DFT results

crystal & symmetry & method & calculated least direct gap [eV] & calculated band gap with spin-orbit coupling [eV] & calculated least direct gap with spin-orbit coupling [eV] \\
\hline
Ag2Hg7P8I6 & C2/m & HSE & 1.51 & 1.41 & 1.46 \\